Task: estimate the DFT (r2SCAN) result for Mn4Co11Ge5 (R-3m).
Answer: formation enthalpy -0.23 eV atom⁻¹

Task: estimate the diffusion Monte Carlo on cohesion (with LDA's fixed nodes, against r2SCAN) result for CaBePF (P4/nmm).
Answer: DMC correction to the cohesive energy -0.28 eV atom⁻¹